formula & symmetry & system & theory & remark & result \\
\hline
Ga2Al3N3P2 & R3m & - & rVV10 & - & electronic density of states near the Fermi level (within about 0.2 eV) 0.072 states/eV per atom \\
tetragonal Sc2Zr2FeRuCo2 & I4mm & -1.2% biaxial strain parallel to (001) & r2SCAN & - & electronic density of states near the Fermi level (within about 0.2 eV) 0.381 states/eV per atom; energy relative to the unstrained structure 4.958 meV per atom; mean biaxial stress (tension positive) -4.147 GPa \\
orthorhombic Y2Ni2Ga intermetallic & Immm & (001) plane strained biaxially by +1.5%, remaining dimensions unchanged & r2SCAN+rVV10 & - & electronic density of states near the Fermi level (within about 0.2 eV) 0.627 states/eV per atom; energy relative to the unstrained structure 5.830 meV per atom; mean biaxial stress (tension positive) 3.312 GPa \\
rhombohedral InGa2Zn intermetallic & R-3m & at the lattice parameters of InGa2Al & BLYP & - & electronic density of states near the Fermi level (within about 0.2 eV) 0.413 states/eV per atom; average band velocity magnitude at E_F 12.50 10⁵ m/s \\
BeAg2GeTe4 & I-42m & - & LDA & - & electronic density of states near the Fermi level (within about 0.2 eV) 0.284 states/eV per atom \\
tetragonal Ti3Ir2Pt intermetallic & P4/mmm & - & PBEsol & - & electronic density of states near the Fermi level (within about 0.2 eV) 1.001 states/eV per atom; modulus of rigidity (Hill average) 85.95 GPa; VRH Young's modulus 229.8 GPa; second-order elastic constant C11 370.6 GPa; second-order elastic constant C12 151.8 GPa; second-order elastic constant C13 177.9 GPa \\
MnRhPtIn & F-43m & - & r2SCAN-L & - & electronic density of states near the Fermi level (within about 0.2 eV) 0.445 states/eV per atom; average band velocity magnitude at E_F 5.436 10⁵ m/s; spin polarization around the Fermi energy -5.64 %; max. atomic spin moment m_s 3.984 Bohr magnetons \\
δ-AuSn & P63/mmc & - & WC & - & electronic density of states near the Fermi level (within about 0.2 eV) 0.328 states/eV per atom; average band velocity magnitude at E_F 11.39 10⁵ m/s \\
trigonal vanadium molybdenum nitride (VMoN2) & P-3m1 & - & optB88-vdW & - & electronic density of states near the Fermi level (within about 0.2 eV) 0.504 states/eV per atom; average band velocity magnitude at E_F 4.670 10⁵ m/s \\
orthorhombic SnP3 (tin triphosphide) & Pmm2 & at the lattice parameters of SnAs3 & r2SCAN & - & electronic density of states near the Fermi level (within about 0.2 eV) 0.480 states/eV per atom \\
monoclinic gold indium telluride (AuInTe4) & C2/m & (001) plane strained biaxially by +3%, remaining dimensions unchanged & r2SCAN & - & electronic density of states near the Fermi level (within about 0.2 eV) 0.214 states/eV per atom; energy relative to the unstrained structure 8.358 meV per atom; mean biaxial stress (tension positive) 1.603 GPa \\
monoclinic CoAl7 intermetallic & P2/m & - & SG4 & - & electronic density of states near the Fermi level (within about 0.2 eV) 0.460 states/eV per atom \\
1T-platinum ditelluride & - & -2.4% biaxial strain parallel to (0001) & PBEsol+SOC & doubtful: it relaxed to a cell whose proportions differ from the given one's by over 8% & electronic density of states near the Fermi level (within about 0.2 eV) 0.463 states/eV per atom; average band velocity magnitude at E_F 5.548 10⁵ m/s; energy relative to the unstrained structure 14.53 meV per atom; mean biaxial stress (tension positive) -3.939 GPa \\
trigonal TaWSe3Te & P3m1 & -1.5% biaxial strain parallel to (0001) & rev-vdW-DF2 & - & electronic density of states near the Fermi level (within about 0.2 eV) 0.672 states/eV per atom \\
tetragonal Ti2PdCu intermetallic & P4/mmm & - & HSE06 & - & electronic density of states near the Fermi level (within about 0.2 eV) 0.727 states/eV per atom; average band velocity magnitude at E_F 3.221 10⁵ m/s; modulus of rigidity (Hill average) 45.52 GPa; VRH Young's modulus 124.5 GPa; second-order elastic constant C11 209.4 GPa; second-order elastic constant C12 128.2 GPa \\
tetragonal iron nickel mercury nitride (FeNi2HgN) & P4/mmm & - & LAK & - & electronic density of states near the Fermi level (within about 0.2 eV) 0.377 states/eV per atom; spin polarization around the Fermi energy -19.97 %; max. atomic spin moment m_s 2.885 Bohr magnetons \\
diyttrium carbide electride & - & +1.6% biaxial strain parallel to (0001) & HSE06 & - & electronic density of states near the Fermi level (within about 0.2 eV) 0.519 states/eV per atom; average band velocity magnitude at E_F 1.910 10⁵ m/s; energy relative to the unstrained structure 6.929 meV per atom; mean biaxial stress (tension positive) 3.043 GPa \\
PdNi4Zn5 & P4/mmm & - & r2SCAN & - & electronic density of states near the Fermi level (within about 0.2 eV) 0.350 states/eV per atom \\
orthorhombic Hg2MgSe2Te & Immm & - & LDA & - & electronic density of states near the Fermi level (within about 0.2 eV) 0.393 states/eV per atom \\
tetragonal Ti3Cu intermetallic & P4/mmm & - & HSE06 & - & electronic density of states near the Fermi level (within about 0.2 eV) 0.425 states/eV per atom \\
NbFePtPd & I-4m2 & on the lattice of VFePtPd & PBEsol & - & electronic density of states near the Fermi level (within about 0.2 eV) 0.999 states/eV per atom; average band velocity magnitude at E_F 2.782 10⁵ m/s; spin polarization around the Fermi energy -59.60 %; max. atomic spin moment m_s 1.878 Bohr magnetons \\
Ir6SiGe & I-42m & +1.5% uniaxial strain along [001] & r2SCAN-L & - & electronic density of states near the Fermi level (within about 0.2 eV) 0.599 states/eV per atom; energy relative to the unstrained structure 2.924 meV per atom; applied uniaxial stress (σ > 0 for tension) 4.766 GPa \\
tetragonal barium palladium zinc silicide (BaPdZn2Si) & I4mm & [110]–[001] shear strain: +3% & r2SCAN+D3(BJ)-ATM & - & electronic density of states near the Fermi level (within about 0.2 eV) 0.428 states/eV per atom; energy relative to the unstrained structure 2.189 meV per atom; τ 1.151 GPa \\
orthorhombic barium titanium nitride (BaTi2N3) & Immm & at the lattice parameters of CaTi2N3 & HSE03 & - & electronic density of states near the Fermi level (within about 0.2 eV) 0.235 states/eV per atom \\
cubic cesium copper lead fluoride (Cs2CuPbF6) & Fm-3m & at the lattice parameters of Cs2AgPbF6 & PBEsol & - & electronic density of states near the Fermi level (within about 0.2 eV) 0.383 states/eV per atom; spin polarization around the Fermi energy -97.64 %; max. atomic spin moment m_s 0.697 Bohr magnetons \\
orthorhombic MgRhZn intermetallic & Amm2 & +3% biaxial strain parallel to (100) & r2SCAN+rVV10 & - & electronic density of states near the Fermi level (within about 0.2 eV) 0.246 states/eV per atom \\
tetragonal ScB2C2 & I4/mcm & - & HSE06 & - & electronic density of states near the Fermi level (within about 0.2 eV) 0.168 states/eV per atom \\
orthorhombic AlBNAs & Pmm2 & - & r2SCAN & - & electronic density of states near the Fermi level (within about 0.2 eV) 0.189 states/eV per atom; average band velocity magnitude at E_F 8.432 10⁵ m/s \\
trigonal Pd2Fe7 intermetallic & P-31m & at the lattice parameters of Co2Fe7 & PBEsol & - & electronic density of states near the Fermi level (within about 0.2 eV) 1.291 states/eV per atom; spin polarization around the Fermi energy -0.50 %; max. atomic spin moment m_s 1.516 Bohr magnetons \\
orthorhombic MgHfAg4 intermetallic & Cmmm & - & HSE03 & - & electronic density of states near the Fermi level (within about 0.2 eV) 0.358 states/eV per atom \\
hexagonal HfCuGa intermetallic & P-6m2 & - & r2SCAN-L & - & electronic density of states near the Fermi level (within about 0.2 eV) 0.279 states/eV per atom \\
tetragonal MoCu2 intermetallic & P4/mmm & - & rev-vdW-DF2 & - & electronic density of states near the Fermi level (within about 0.2 eV) 0.871 states/eV per atom \\